Calculations on a C atom (in a molecule with no bond to the surface; bonded to H, N and C; one of 2 alike) of intact adsorbed pyrrole on amorphous SiO₂ with 4.1 OH groups/nm² (coverage 0.69 per nm²) with r2SCAN+rVV10 (remark: one small patch, and a learned potential made the glass; the surface is metastable, as it has a lower form) yield a d_C-H of 1.08 Å, a d_C-N of 1.36 Å, a d_C-C of 1.38 Å and a Δz above the uppermost heavy atom of the adsorbate-free surface of -0.2 Å.

With r2SCAN+rVV10, we obtain for a C atom (in C3H6O2; bonded to 2 H and 2 C) of reacted EtCOOH (inserted into a surface Si-Si bond) on silicon (100) surface in the 2×1 reconstruction with one hydrogen atom bonded to each dimer atom (coverage 0.85 per nm²) (remark: other products may be lower) a d_C-H of 1.09 Å, a d_C-C of 1.53 Å and a Δz above the uppermost heavy atom of the adsorbate-free surface of 2.8 Å.

With r2SCAN+rVV10, we obtain for a C atom (in C6H19N2Si, which has no bond to the surface; bonded to 3 H and Si; C-Si 1.87 Å) of reacted SiMe2(NMe2)2 (turned into C6H19N2Si (with H from the slab, with no bond to the surface)) on fully oxygen-covered TiN(111), with the O adatoms extending the N sublattice and a third of them carrying H (coverage 1.08 per nm²) (remark: an idealized termination; other products may be lower) a d_C-H of 1.09 Å and a Δz above the uppermost heavy atom of the adsorbate-free surface of 5.2 Å.

Calculations on a C atom (in C5H7O2; bonded to 3 H and C; one of 2 alike) of reacted acetylacetone (enol) (split into C5H7O2 (on Hf) and H (on O)) on hydroxylated monoclinic HfO2(001), with 7.6 bridging OH per nm² (coverage 0.95 per nm²) with r2SCAN+rVV10 (remark: other products may be lower) yield a d_C-H of 1.09 Å, a d_C-C of 1.50 Å and a Δz above the uppermost heavy atom of the adsorbate-free surface of 2.4 Å.

With r2SCAN+rVV10, we obtain for a C atom (in C9H24HfN3; bonded to 3 H and C; one of 3 alike) of the adsorbed product of the step N-H* + Hf(NEtMe)4 → N-Hf(NEtMe)3* + HNEtMe on β-Si₃N₄ (0001) with surface densities of 6.0 nm⁻² for NH₂ and 6.0 nm⁻² for NH (coverage 0.67 per nm²) (remark: the product may have lower forms) a d_C-H of 1.09 Å, a d_C-C of 1.53 Å and a Δz above the uppermost heavy atom of the adsorbate-free surface of 3.2 Å.

Calculations on C_{O}–Hᵢ in α-alumina (charge -1, C1 symmetry) with PBEsol at r2SCAN's lattice yield a C–H bond length at the defect of 1.095 Å.

With r2SCAN+rVV10, we obtain for a C atom (bonded to H, O and 2 C) of intact adsorbed AlMe2(OiPr) on O-covered Ir(111) (0.25 ML, fcc sites, 2×2) (coverage 0.98 per nm²) (remark: at best metastable, as a reacted form is lower) a d_C-H of 1.09 Å, a d_C-O of 1.47 Å, a d_C-C of 1.52 Å and a Δz above the uppermost heavy atom of the adsorbate-free surface of 1.9 Å.

Calculations on a C atom (bonded to 3 H and C) of intact adsorbed EtI on Mo(110), with half a layer of O in threefold hollows (2×1) (coverage 0.89 per nm²) with r2SCAN+rVV10 yield a d_C-H of 1.09 Å, a d_C-C of 1.50 Å and a Δz above the uppermost heavy atom of the adsorbate-free surface of 2.6 Å.

With r2SCAN+rVV10, we obtain for a C atom (bonded to H, 2 C and Ru; one of 6 alike) of intact adsorbed RuCp2 on Ru(0001) (clean surface) (coverage 0.99 per nm²) (remark: partly dissociated, with a bond stretched by over 18%; at best metastable, as a reacted form is lower) a d_C-H of 1.08 Å, a C-C bond length (min) of 1.43 Å, a longest C–C bond length of 1.44 Å, a d_C-Ru of 2.20 Å and a Δz above the uppermost heavy atom of the adsorbate-free surface of 3.3 Å.

With r2SCAN+rVV10, we obtain for a C atom (in C9H24HfN3; bonded to 3 H and C; one of 3 alike) of the adsorbed product of the step O-H* + Hf(NEtMe)4 → O-Hf(NEtMe)3* + HNEtMe on monoclinic ZrO₂(1̄11) hydroxylated to 4.5 bridged OH groups/nm² (coverage 0.75 per nm²) (remark: the product may have lower forms) a d_C-H of 1.09 Å, a d_C-C of 1.53 Å and a Δz above the uppermost heavy atom of the adsorbate-free surface of 4.4 Å.

With r2SCAN+rVV10, we obtain for a C atom (in C4H10AlO; bonded to 3 H and Al) of reacted AlMe2(OiPr) (split into C4H10AlO (on Al and Ru) and CH3 (on Ru)) on clean RuAl(110) (coverage 1.00 per nm²) (remark: other products may be lower) a d_C-H of 1.09 Å, a d_C-Al of 1.96 Å and a Δz above the uppermost heavy atom of the adsorbate-free surface of 3.8 Å.